r2SCAN meta-GGA gives trigonal Al2InSb3 in P3m1 a hole mass (harmonic mean over directions) of 0.156 m_e, a shear modulus (Hill average) of 28.59 GPa, a Young's modulus (Hill average) of 72.42 GPa, an elastic constant C11 of 94.50 GPa and an elastic constant C12 of 32.61 GPa.